crystal, case, functional, remark, binding energy Eb of the ruthenium 3d5/2 level with respect to the Fermi energy after calibration to one experimental line [eV], Ru 3d5/2 relative binding energy (substrate line set to zero) [eV]
Ru(0001) surface with a 1/4 ML p(2×2) oxygen adlayer in hcp hollow sites, "surface Ru atom (bonded to 9 Ru, and to O of the adsorbate; 1.1 Å below the adsorbate-free surface's top heavy atom) beside intact adsorbed AlMe2(OiPr), adsorbed at a surface density of 0.99 × 10¹⁴ per cm²", PBEsol ΔSCF on r2SCAN+rVV10 geometries, "its lab check passed, but had no case like this", 279.81, -0.19